- zinc-blende BP, O interstitial, uncharged: r2SCAN (remark: rough, as an atom is too loosely held to be harmonic) stretching force constant between O and B (the nearest B) 27.1 eV/Å², stretching force constant between O and P (the nearest P) 37.1 eV/Å², stretching force constant between O and P (the 2nd nearest P) 4.2 eV/Å², stretching force constant between O and B (the 2nd nearest B) 4.1 eV/Å², stretching force constant between O and P (the 3rd nearest P) 4.0 eV/Å²